DFT results

Within rVV10, Bi<sub>2</sub>SbAsSe<sub>2</sub>Te<sub>4</sub> in Pm, #6 is found to have a bulk modulus of 34 GPa. Within PET-OMat-S (machine-learned potential), Ga<sub>6</sub>AlN<sub>7</sub> in I-4m2, #119 is found to have a bulk modulus of 169 GPa. Within PBEsol, LaNiB2 in Amm2 is found to have a bulk modulus of 122 GPa. Within Stillinger-Weber (force field), Cd<sub>5</sub>ZnS<sub>5</sub>Se in P3m1, #156 is found to have a bulk modulus of 63 GPa. Within PET-OMat-S (machine-learned potential), Ni<sub>4</sub>PdPt<sub>3</sub> in I4/mmm, #139 is found to have a bulk modulus of 203 GPa. cubic perovskite barium metasilicate was studied in optPBE-vdW, where its bulk modulus equals 179 GPa. Within SevenNet-0 (machine-learned potential), Fe<sub>2</sub>Co<sub>3</sub>Pt in P4mm, #99 (remark: doubtful: it relaxed to a cell whose proportions differ from the given one's by over 8%) is found to have a bulk modulus of 123 GPa. Li<sub>2</sub>CdGeSe<sub>2</sub>Te<sub>2</sub> in Fmm2, #42 was studied in PBEsol, where its bulk modulus equals 32 GPa. Within PET-MAD-S 1.6 (machine-learned potential), Lu<sub>4</sub>Te<sub>3</sub>S<sub>3</sub> in Pm, #6 is found to have a bulk modulus of 35 GPa. Within PBEsol, CsK<sub>3</sub>Au<sub>2</sub>Bi<sub>2</sub> in Pm, #6 is found to have a bulk modulus of 16 GPa. Within PET-OMat-S (machine-learned potential), LuSc<sub>3</sub>In<sub>2</sub>N<sub>6</sub> in P3m1, #156 is found to have a bulk modulus of 181 GPa. Within GFN1-xTB (tight binding), Al<sub>4</sub>P<sub>3</sub>As in R3m, #160 is found to have a bulk modulus of 69 GPa. ScZrIn in I4mm was studied in r2SCAN, where its bulk modulus equals 83 GPa. Within SevenNet-0 (machine-learned potential), IrRh<sub>2</sub>Pt in I-4m2, #119 is found to have a bulk modulus of 257 GPa. Within PBEsol, InSb2O4Br in P4/mmm is found to have a bulk modulus of 83 GPa. Within PBEsol, Ti<sub>3</sub>Mo<sub>3</sub>IrAl in R3, #146 is found to have a bulk modulus of 209 GPa. metallic rhodium in R-3m, #166 was studied in PBEsol, where its bulk modulus equals 296 GPa. In experiments on Rh (Fm-3m), the bulk modulus is 270.4 GPa (300 K). Within PET-MAD-S 1.6 (machine-learned potential), Mg4Rh2SnGe in P-6m2 is found to have a bulk modulus of 89 GPa. Sr<sub>2</sub>CoAuN in P4/mmm, #123 was studied in PBEsol, where its bulk modulus equals 78 GPa. Within MACE-MPA-0 (machine-learned potential), ScInAl2O6 in P-3m1 is found to have a bulk modulus of 187 GPa. SnSbTe<sub>3</sub> in P2<sub>1</sub>/m, #11 was studied in rVV10, where its bulk modulus equals 34 GPa. Within PET-OMAD-S (machine-learned potential), CdSnO3 in R3c is found to have a bulk modulus of 160 GPa. Measurements on CdSnO3 (phase not stated) find a bulk modulus of 185 GPa. Within PET-MAD-S 1.6 (machine-learned potential), B<sub>4</sub>P<sub>2</sub>AsSb in Pmm2, #25 is found to have a bulk modulus of 142 GPa. Eu<sub>2</sub>Cu<sub>2</sub>In in Immm, #71 was studied in r2SCAN, where its bulk modulus equals 50 GPa.